DFT results

Compound  System  Method  Remark  Partial charge of the reacting Ta atom at the transition state from Bader analysis [e]  Partial charge of the reacting O atom at the transition state from Bader analysis [e]  Partial charge of the reacting Mo atom at the transition state from Bader analysis [e]  Partial charge of the reacting F atom at the transition state from Bader analysis [e]
a-Ta<sub>2</sub>O<sub>5</sub> slab with 4.7 surface OH per nm²  reaction MoOF4 → MoOF3* + F*, A = 1.27 nm² per cell  r2SCAN+rVV10  one patch of a glass that a learned potential made; the slab has a lower form  3.05  -1.15  2.97  -0.70